Simulation summary

transfer of one hydrogen atom from adsorbed AlH(N(CH3)2) to the Al/Co-terminated CoAl(110) surface (leaving adsorbed Al(N(CH3)2)); harmonic transition-state theory on rev-vdW-DF2 (remark: this method missed its lab check on barriers); log10 of the reverse rate constant in s⁻¹ at 300 °C, per site at unit coverages 11.8
α-quartz SiO2 (P3221, No. 154), P substituting for Si paired with B substituting for Si, ground-state configuration in each charge state; HSEsol (remark: its two charges lie on unlike sites or axes; not checked against measurements); (+1/0) level relative to the valence band maximum 0.78 eV; pressure dependence of the (+1/0) level above EV, d(ET − EV)/dP 70 meV/GPa; pressure coefficient of the depth of the (+1/0) charge transition level below the conduction band edge 34 meV/GPa
W(110) (bare) against a-Si3N4 terminated by NH2 at 4.3 per nm² and NH at 4.3 per nm², initial uptake of HfI4 after the inhibitor butanal (100 Pa; a full layer wherever it stays), p_precursor = 10 Pa; transition-state theory on rev-vdW-DF2//r²SCAN+rVV10 (no better than guessing on published processes) (remark: this method missed its lab check on sticking probabilities; first steps on ideal surfaces, not a film's selectivity; one patch of a glass that a learned potential made; the limits are for a further step that takes 1 s or no time; the slab has a lower form; this approach missed its lab check on selectivity; uptake on Si3N4 may be too high; uptake on W(110) is rough); lower bound on log10 of the ratio of uptake rates, W(110) to Si3N4, at 150 °C -26.6; lower bound on log10 of the ratio of uptake rates, W(110) to Si3N4, at 250 °C -23.8; lower bound on log10 of the ratio of uptake rates, W(110) to Si3N4, at 350 °C -22.8; orders of magnitude by which uptake on W(110) is faster than on Si3N4 at 150 °C, upper limit -8.5; orders of magnitude by which uptake on W(110) is faster than on Si3N4 at 250 °C, upper limit -8.0; orders of magnitude by which uptake on W(110) is faster than on Si3N4 at 350 °C, upper limit -7.6
NiZnSb (F-43m); PBEsol + Boltzmann transport with electron-phonon scattering (remark: the same calculation in r2SCAN missed its lab check on Hall coefficients for a constant mean free path); low-field ordinary Hall constant at 295 K (positive if hole-like) 1.27 ×10⁻¹⁰ m³/C; Hall mobility limited by electron-phonon scattering at T = 295 K 17 cm2/V·s